DFT results

HSE06 run on cubic diamond (carbon), interstitial sodium atom (remark: further charges may be stable) finished: (+1/0) defect level above the top of the valence band = 3.91 eV, donor ionization energy (+1/0) = 1.40 eV
DD-RSH-CAM run on BaSr2As2 (P-3m1), interstitial H finished: (+1/−1) defect level above the top of the valence band = 1.32 eV, (+1/−1) defect level below the bottom of the conduction band = 1.00 eV
r²SCAN with HSE06 band edges run on Sr2Ti3O8 (C2/m), Al on Ti's site, site 2a at 0 0 0 (remark: further charges may be stable) finished: (+1/−1) defect level above the top of the valence band = 1.17 eV, (+1/−1) defect level below the bottom of the conduction band = 3.32 eV
DD-RSH-CAM run on rhombohedral AgBS2 (No. 161), silicon substituting for boron finished: (+1/−1) defect level above the top of the valence band = 1.63 eV, (+1/−1) defect level below the bottom of the conduction band = 2.23 eV
r²SCAN+rVV10 with HSE06 band edges run on trigonal ScSiTe3 (No. 162), scandium-site vacancy (remark: further charges may be stable) finished: (+1/0) defect level above the top of the valence band = 0.47 eV, donor ionization energy (+1/0) = 0.77 eV, acceptor ionization energy (0/−1) = 0.59 eV, (0/−1) defect level below the bottom of the conduction band = 0.65 eV, (−1/−2) defect level above the top of the valence band = 0.86 eV, (−1/−2) defect level below the bottom of the conduction band = 0.38 eV
r²SCAN+rVV10 with HSE06 band edges run on monoclinic iodyl disulfate (No. 14), interstitial hydrogen atom (remark: further charges may be stable) finished: (+1/−1) defect level above the top of the valence band = 3.10 eV, (+1/−1) defect level below the bottom of the conduction band = 1.23 eV
r²SCAN run on bixbyite In2O3 (Ia-3), C on O's site next to Ti on In's site (remark: C_O–Ti_In(+7) has rearranged away from the named sites; the host may rearrange around C_O–Ti_In(+7); C_O–Ti_In(+7) may not be converged; the host may rearrange around C_O–Ti_In(+5); C_O–Ti_In(+5) may not be converged) finished: (+7/+5) defect level above the top of the valence band = 0.35 eV
HSE06 run on monoclinic YSbSe3 (No. 11), fluorine substituting for selenium, crystallographic site 2e, x/a = 0.1, y/b = 0.25, z/c = 0.66 finished: (+1/0) defect level above the top of the valence band = 0.99 eV, donor ionization energy (+1/0) = 0.35 eV, acceptor ionization energy (0/−1) = 1.10 eV, (0/−1) defect level below the bottom of the conduction band = 0.23 eV
r²SCAN+rVV10 with HSE06 band edges run on cinnabar-type HgSe (P3221), Ag on Hg's site (remark: further charges may be stable) finished: (+1/−1) defect level above the top of the valence band = 0.24 eV, (+1/−1) defect level below the bottom of the conduction band = 1.18 eV
DD-RSH-CAM run on Cd4Te3Se (P-43m), interstitial H finished: (+1/−1) defect level above the top of the valence band = 1.64 eV, (+1/−1) defect level below the bottom of the conduction band = 0.20 eV
r²SCAN+rVV10 with HSE06 band edges run on tetragonal CaAl2Te4 (No. 125), manganese substituting for aluminum, crystallographic site 2c, frac. coords. [0.75, 0.25, 0] finished: (+1/0) defect level above the top of the valence band = 0.18 eV, donor ionization energy (+1/0) = 1.79 eV, acceptor ionization energy (0/−1) = 0.57 eV, (0/−1) defect level below the bottom of the conduction band = 1.40 eV
DD-RSH-CAM run on monoclinic Ge7Si9 (No. 6), nitrogen substituting for germanium, site 1b, x/a = 0.38, y/b = 0.5, z/c = 1.0 finished: acceptor ionization energy (0/−1) = 0.57 eV, (0/−1) defect level below the bottom of the conduction band = 0.35 eV
HSE06 run on triclinic Hf7TiO16 (No. 1), nitrogen substituting for oxygen, Wyckoff position 1a (0.88, 0.13, 0.76) (remark: further charges may be stable) finished: (+3/+2) defect level above the top of the valence band = 1.52 eV, (+3/+2) defect level below the bottom of the conduction band = 3.23 eV, (+2/−1) defect level above the top of the valence band = 1.59 eV, (+2/−1) defect level below the bottom of the conduction band = 3.16 eV
HSE06 run on P-copper(I) tetrathiomolybdate, tantalum substituting for molybdenum finished: acceptor ionization energy (0/−1) = 0.45 eV, (0/−1) defect level below the bottom of the conduction band = 1.38 eV
HSE06 run on orthorhombic barium indate (No. 46), potassium substituting for barium (remark: further charges may be stable) finished: acceptor ionization energy (0/−1) = 0.05 eV, (0/−1) defect level below the bottom of the conduction band = 2.14 eV
r²SCAN+rVV10 with HSE06 band edges run on cubic Cd3BeSe4 (No. 215), beryllium-site vacancy finished: (−1/−2) defect level above the top of the valence band = 0.94 eV, (−1/−2) defect level below the bottom of the conduction band = 1.19 eV
DD-RSH-CAM run on orthorhombic sodium monophosphide (No. 19), oxygen substituting for phosphorus, Wyckoff position 4a (0.15, 0.18, 0.12) finished: (+1/0) defect level above the top of the valence band = 0.40 eV, donor ionization energy (+1/0) = 1.39 eV, acceptor ionization energy (0/−1) = 0.95 eV, (0/−1) defect level below the bottom of the conduction band = 0.85 eV
r²SCAN with HSE06 band edges run on monoclinic Na2Ga2GeO6 (No. 12), aluminum substituting for germanium (remark: further charges may be stable) finished: acceptor ionization energy (0/−1) = 1.65 eV, (0/−1) defect level below the bottom of the conduction band = 3.50 eV
HSE06 run on HfO2 (Pca21), interstitial P finished: (+5/+3) defect level above the top of the valence band = 2.55 eV, (+5/+3) defect level below the bottom of the conduction band = 3.53 eV, (+3/+1) defect level above the top of the valence band = 3.50 eV, (+3/+1) defect level below the bottom of the conduction band = 2.58 eV, (+1/−1) defect level above the top of the valence band = 3.85 eV, (+1/−1) defect level below the bottom of the conduction band = 2.23 eV
HSE06 run on cubic cadmium selenide (No. 216), indium substituting for cadmium finished: (+1/0) defect level above the top of the valence band = 1.51 eV, donor ionization energy (+1/0) = 0.01 eV
r²SCAN+rVV10 with HSE06 band edges run on ε-gallium selenide, chlorine substituting for selenium, at (x, y, z) = (0, 0, 0.35), Wyckoff 2g finished: (+1/0) defect level above the top of the valence band = 1.12 eV, donor ionization energy (+1/0) = 0.72 eV, acceptor ionization energy (0/−1) = 1.18 eV, (0/−1) defect level below the bottom of the conduction band = 0.67 eV
r²SCAN+rVV10 with HSE06 band edges run on greenockite (cadmium sulfide), sulfur-on-cadmium antisite defect finished: (+2/+1) defect level above the top of the valence band = 0.12 eV, (+2/+1) defect level below the bottom of the conduction band = 2.11 eV, (+1/0) defect level above the top of the valence band = 0.68 eV, donor ionization energy (+1/0) = 1.55 eV, acceptor ionization energy (0/−1) = 1.82 eV, (0/−1) defect level below the bottom of the conduction band = 0.41 eV
HSE06 run on 2H-aluminum nitride, aluminum-site vacancy next to calcium substituting for aluminum (remark: the host may rearrange around Ca_Al–v_Al(-1); Ca_Al–v_Al can rearrange into a lower defect) finished: (−1/−2) defect level above the top of the valence band = 2.51 eV, (−1/−2) defect level below the bottom of the conduction band = 3.08 eV
r²SCAN with HSE06 band edges run on trigonal Ba2(BO3)Br (No. 164), beryllium substituting for boron (remark: further charges may be stable) finished: acceptor ionization energy (0/−1) = 1.36 eV, (0/−1) defect level below the bottom of the conduction band = 3.53 eV
HSE06 run on monoclinic Sc4SeS5 (No. 12), sulfur-site vacancy, site multiplicity 4, Wyckoff letter i, coordinates 0.34, 0, 0.67 (remark: further charges may be stable) finished: (+2/+1) defect level above the top of the valence band = 0.92 eV, (+2/+1) defect level below the bottom of the conduction band = 0.07 eV, (+1/0) defect level above the top of the valence band = 0.97 eV, donor ionization energy (+1/0) = 0.02 eV
r²SCAN with HSE06 band edges run on monoclinic Tm4O4(BO3)Cl (No. 14), interstitial hydrogen atom (remark: 4f levels left out) finished: (+1/−1) defect level above the top of the valence band = 3.60 eV, (+1/−1) defect level below the bottom of the conduction band = 2.93 eV
r²SCAN+rVV10 with HSE06 band edges run on cubic RbPaS3 (No. 221), rubidium self-interstitial (remark: further charges may be stable) finished: (+1/0) defect level above the top of the valence band = 1.72 eV, donor ionization energy (+1/0) = 0.40 eV
r²SCAN run on β-silicon nitride (No. 176), titanium substituting for silicon next to phosphorus substituting for silicon (remark: some electrons of P_Si–Ti_Si(-4) may be the host's own; P_Si–Ti_Si(-4) may not be converged; some electrons of P_Si–Ti_Si(-5) may be the host's own; P_Si–Ti_Si(-5) may not be converged) finished: (−4/−5) defect level above the top of the valence band = 4.80 eV
r²SCAN with HSE06 band edges run on hexagonal CaAgP (No. 189), sulfur substituting for phosphorus, Wyckoff position 2d (1/3, 2/3, 0.5) finished: (+1/0) defect level above the top of the valence band = 0.15 eV, donor ionization energy (+1/0) = 0.01 eV
r²SCAN with HSE06 band edges run on triclinic potassium orthostannate (No. 2), vanadium substituting for tin (remark: further charges may be stable; Its formation energy is below zero at every Fermi level, so either the crystal takes up this defect in bulk, or a competing phase that would limit it isn't listed) finished: (+1/0) defect level above the top of the valence band = 3.02 eV, donor ionization energy (+1/0) = 0.99 eV
r²SCAN+rVV10 with HSE06 band edges run on monoclinic Ba5SnTe6 (No. 12), antimony substituting for tin (remark: further charges may be stable) finished: (+1/−1) defect level above the top of the valence band = 1.66 eV, (+1/−1) defect level below the bottom of the conduction band = 0.64 eV, (−1/−2) defect level above the top of the valence band = 1.98 eV, (−1/−2) defect level below the bottom of the conduction band = 0.32 eV, (−2/−3) defect level above the top of the valence band = 2.01 eV, (−2/−3) defect level below the bottom of the conduction band = 0.28 eV
r²SCAN with HSE06 band edges run on orthorhombic InGa2N3 (No. 36), interstitial hydrogen atom finished: (+1/0) defect level above the top of the valence band = 2.15 eV, donor ionization energy (+1/0) = 0.02 eV